DFT results

| formula | space group | method | colour parameter L* | a* (CIELAB colour) | color parameter b* | C* value in CIELAB color space |
|---|---|---|---|---|---|---|
| PtLa2Te | R3m | r²SCAN+rVV10 | 58 | -6 | -12 | 14 |